DFT results

Crystal & Symmetry & Method & Result \\
\hline
SrCoSe2O8 & R-3, #148 & r2SCAN+U & dNN(Se–O) 1.65 angstrom; dNN(Co–O) 2.10 angstrom; dNN(Sr–O) 2.88 angstrom \\
AcMgCsF6 & Imma, #74 & r2SCAN & average Cs Bader charge 0.93 e; average Mg Bader charge 1.79 e; average Ac Bader charge 2.48 e; average F Bader charge -0.87 e \\
Nb2Eu2O7 & C2/m, #12 & HSE06 & calculated energy gap 1.22 eV \\
Ir5Rh & Cmmm, #65 & r2SCAN & formation energy from the elements -0.01 eV per atom \\
VCeO4 & I4_1/amd, #141 & r2SCAN+U & dNN(V–O) 1.71 angstrom; dNN(Ce–O) 2.44 angstrom \\
Ba2SiS4 & Ama2, #40 & r2SCAN+rVV10 & dNN(Si–S) 2.13 angstrom; dNN(Ba–S) 2.97 angstrom \\
Ba2InSnO6 & Fm-3m & r2SCAN & R(450 nm) 8 %; R(550 nm) 6 %; R(633 nm) 4 %; R(650 nm) 4 % \\
PaHoN2Se & I4mm, #107 & r2SCAN & volume per atom 18.2 Å³/atom \\